DFT results

transition-state theory on optB88-vdW//r²SCAN+rVV10 predicts that the reaction [C6H13S]* + Hf(NMe2)4 → NMe2* + [C6H13S]Hf(NMe2)3 (Hf(NMe2)4 = tetrakis(dimethylamido)hafnium) at a full inhibitor layer of hexanethiol (bound by HexSH + OH* → C6H13S* + H2O; 4.2 per nm²), less one molecule per cell, on amorphous HfO2 with 6.7 OH per nm² (1.19 nm² cell, gas at 10 Pa) (remark: not checked against measurements; from a constrained structure, not a true saddle; in the adsorbed product the ligand only bridges to the surface; one patch of a glass that a learned potential made; the constraint may raise the top; the separated products may be too high; with estimated vibrations) has a log10 of the net turnover frequency in s⁻¹ at 150 °C, neglecting competing reactions of -8.9, a log10 of the net turnover frequency in s⁻¹ at 250 °C, neglecting competing reactions of -8.3 and a log10 of the net turnover frequency in s⁻¹ at 350 °C, neglecting competing reactions of -7.8.
rev-vdW-DF2//r²SCAN+rVV10 gives the reaction S(surface) + 2 H2O(g) → 2 O(surface) + H2S(g) + H2(g) on monolayer MoS₂ with 2.9 S atoms per nm² each replaced by 2 O (1.40 nm² cell) (remark: not checked against measurements; a rebuilt layer, which a real surface needn't reach; this coverage is unstable against its neighbours, or a lower structure was missed) an integral reaction energy at this coverage, averaged from zero coverage of 2.98 eV and a ΔEr averaged over the coverage interval starting at 0.7 nm⁻² and ending at this coverage of 2.98 eV.
scalar-relativistic Hartree-Fock predicts that a pair of neutral F and Lu atoms in vacuum (lowest electronic state found, classical scattering by the repulsive part of the potential, by centre-of-mass energy) (remark: not checked against measurements) has a MTCS at 100 eV of 2.92 Å², a MTCS at 300 eV of 1.79 Å², a MTCS at 1000 eV of 0.949 Å² and a MTCS at 3000 eV of 0.468 Å².
scalar-relativistic r²SCAN predicts that a pair of neutral Al and Ca atoms in vacuum (lowest electronic state found, spin-unrestricted) has a number of excess majority-spin electrons at a distance of 1.6 Å of 1, a number of excess majority-spin electrons at a distance of 1.8 Å of 3, a number of excess majority-spin electrons at a distance of 2 Å of 3, a number of excess majority-spin electrons at a distance of 2.2 Å of 3, a number of excess majority-spin electrons at a distance of 2.4 Å of 3 and a number of excess majority-spin electrons at a distance of 2.6 Å of 3.
r²SCAN gives an In atom (bonded to 6 O; 2.55 Å from the defect) at interstitial H (charge -1; as a hydroxyl; nearest metals Zn at 2.4 Å, Zn at 2.5 Å, In at 2.6 Å, In at 2.6 Å and In at 2.8 Å) in amorphous In-Zn oxide (In:Zn = 1:2) (remark: not checked against measurements; a learned potential made the glass; it may ionize in a larger cell; metals trap two of the electrons, and in HSE06 such forms are almost never as stable as charge +1; includes a lasting rearrangement of the glass; without the cell's charged background, about 0.2 eV higher per unit of positive charge; with the core hole its sign may differ) an initial-state In 1s core-level shift (CLS) from the mean In binding energy in the defect-free film of 0.34 eV and a ΔEB(In 1s, initial state) with respect to the same site in the defect-free cell of 0.07 eV.
binary-encounter-Bethe (BEB) theory on Hartree-Fock orbitals with an ωB97M-V threshold predicts that gaseous Sn(SMe)4 (name: tetrakis(methanethiolato)tin) (remark: not checked against measurements) has a σ_ion (total, electron impact, 10 eV) of 1.06 Å², a σ_ion (total, electron impact, 12 eV) of 3.25 Å², a σ_ion (total, electron impact, 15 eV) of 7.17 Å², a σ_ion (total, electron impact, 20 eV) of 14.2 Å², a σ_ion (total, electron impact, 30 eV) of 23.4 Å² and a σ_ion (total, electron impact, 50 eV) of 30.0 Å².
HSE06 band edges on the r²SCAN+rVV10 line-up predicts that a ferroelectric Pca2_1 Hf₀.₅Zr₀.₅O₂(001) film sandwiched between Mo(110) electrodes under short-circuit conditions (8 cation planes thick, ordered alloy, bcc Mo strained to fit the film, abrupt single-domain model, polarization counted from cubic fluorite, with 1/2 H added for each outermost cation at its top interface, polarized away from the top interface) (remark: this method missed its lab check) has an electron barrier height for polarization directed away from the interface of 1.98 eV, an EC − EF at the interface that the polarisation points towards of 1.83 eV, a hole injection barrier at the electrode from which the polarization points away of 3.78 eV and a hole SBH at the interface on the head side of the polarization vector of 3.93 eV.
PBEsol on HSE06 geometries predicts that P on Ge's site next to a vacancy of Si in zinc-blende SiGe [F-43m] (an ordered alloy, charge -2, spin 1/2, about Cs symmetry, nucleus: Si with 4 Ge at 2.41 to 2.47 Å, 2.47 Å from the atom with the most spin, mean of 2 alike) (remark: the isotropic part lacks core polarization) has an A_iso(²⁹Si) of -41.0 MHz and a ²⁹Si anisotropic hyperfine parameter b (with A∥ = a + 2b) of -6.04 MHz.
HSE gives V_O defect in amorphous Ga-Zn oxide, Ga/Zn = 1/1 (32 sampled sites that can trap electrons, Fermi level at the conduction band minimum) (remark: a learned potential made the glass; not checked against measurements) a site fraction with stable q = 0 of 84 % and a site fraction with stable q = +2 of 16 %.
rev-vdW-DF2 gives adsorbed HF on Mo(110) (remark: this method missed its lab check) an adsorption energy, with more negative values meaning stronger binding of -0.32 eV.
HSE predicts that the Si-O pair (Si_Zr–Oᵢ) in monoclinic ZrO₂ (in its lowest form at each charge) (remark: not checked against measurements) has a minimum principal component of the elastic dipole tensor, charge state -2, Fermi level at the valence band maximum (positive for expansion) of -14.2 eV, an intermediate principal component of the defect elastic dipole in charge state -2, Fermi energy at the valence-band maximum, positive for a defect that expands the host of -6.8 eV and a largest eigenvalue of the defect force-dipole tensor at charge -2, with the Fermi level at the valence band edge (positive when the defect expands the lattice) of 9.2 eV.
HSE06//r²SCAN+rVV10 gives the removal of one surface atom as H2O(g) on otherwise clean, siloxane-terminated (0001) surface of α-quartz SiO₂ at an adsorbed HBr coverage of 2.8 nm⁻² (1.44 nm² cell) (remark: not checked against measurements; a rebuilt layer, which a real surface needn't reach; an upper bound) a lowest removal energy found among the sites, with any ligands supplied by the surface of 2.60 eV.
r²SCAN gives a substitutional Al impurity at the Mo site (Al_Mo) in Mo₃Si [Pm-3n] (remark: not checked against measurements) a formation energy above that of the most favorable Al site, at the Mo-rich extreme where the formation energy of a native defect falls to zero of 3.17 eV, a formation energy above that of the most favorable Al site, at the Si-rich extreme where the formation energy of a native defect falls to zero of 0.00 eV and a ΔEf relative to the most stable Al site (midpoint chemical potentials) of 1.22 eV.
r²SCAN-D4//ωB97X-D3(BJ) predicts that the gas-phase dissociation VEtCl3 → VCl3 + C2H5 (remark: not checked against measurements) has a BDE at 0 K of 1.83 eV.
ωB97M-V/SMD//B3LYP-D4 predicts that the third intermediate in the aqueous cleavage of the Ti-O bond of Ti(OH)3-OTi(OH)3 (a cluster model of TiO2) by two HF (3 further explicit waters, etchant at 1 mol/L, its parts already together, a path on which the metal first binds the new group; at this point: with the bond whole and a new group other than water on the metal) has a WBI of the Ti–O bond to the leaving group of 1.07, an IAO net charge q(Ti) of the central atom of 1.60 e and a partial charge on the leaving oxygen from intrinsic atomic orbital analysis of -0.74 e.
transition-state theory on HSE06-D3(BJ)//r²SCAN+rVV10 gives the etch step (*Si)2(*SiH)Si(NH2) + HF(g) → (*Si)2(*SiH)SiF + NH3(g) (HF replacing NH2) on NH₂/H-terminated Si(100)-(2×1) (one of each per dimer, all NH₂ on one side of the row) (1.18 nm² cell) (remark: r2SCAN+rVV10 missed its lab check on barriers) a base-10 logarithm of the reaction rate in s⁻¹ per unoccupied site, starting from the gaseous reactant at 1 Torr and 250 °C of 3.7, a base-10 logarithm of the reaction rate in s⁻¹ per unoccupied site, starting from the gaseous reactant at 1 Torr and 600 °C of 3.0, a log base 10 of the per-second reaction rate constant of the adsorbed species at 25 °C of 3.5, a log base 10 of the per-second reaction rate constant of the adsorbed species at 250 °C of 7.3 and a log base 10 of the per-second reaction rate constant of the adsorbed species at 600 °C of 9.4.